Computed values

According to r2SCAN+SOC, Rb₂HgSnTe₄ in I-42m (remark: The undoped crystal's own electrons and holes change the coefficient by 10 μV/K or more up to 10¹⁸ per cm³ at 600 K and up to 10¹⁹ at 900 K, and the second set's often at heavier doping and lower temperature too. Those values, of which some even have their sign reversed, hang on the gap, and on giving electrons and holes the same relaxation time. r2SCAN usually makes a gap too narrow. HSE06 gives these bands a gap of 1.00 eV) has an equilibrium electron-hole pair density of the undoped crystal at 300 K of 7e+13 cm⁻³, an equilibrium electron-hole pair density of the undoped crystal at 600 K of 9.1e+16 cm⁻³ and an equilibrium electron-hole pair density of the undoped crystal at 900 K of 1.4e+18 cm⁻³.